According to LDA, zinc-doped ZrO2 in the polar Pca2_1 phase, Zn on 3.12% of cation sites with compensating V_O on 1.56% of O sites ((111) film, 0% biaxial strain, Zr31ZnO63 SQS cell, homogeneous polarization switching with polar and spacer layers interchanged) (remark: the same calculation in r2SCAN+rVV10 missed its lab check; real films switch at far lower fields) has an intrinsic switching field from the maximum slope of the energy path, forward of 8.4 MV/cm and a homogeneous-switching coercive field from the path's steepest slope, backward of 6.6 MV/cm.
According to LDA, barium-doped HfO2 in the polar Pca2_1 phase, Ba on 6.25% of cation sites with compensating V_O on 3.12% of O sites (ε = +2% (biaxial), (001) film, Hf30Ba2O62 SQS supercell, uniform P reversal, oxygen moving across the cation planes via a Pbcm structure) (remark: the same calculation in r2SCAN+rVV10 missed its lab check; real films switch at far lower fields) has an intrinsic switching field from the maximum slope of the energy path, forward of 17.4 MV/cm and a homogeneous-switching coercive field from the path's steepest slope, backward of 17.4 MV/cm.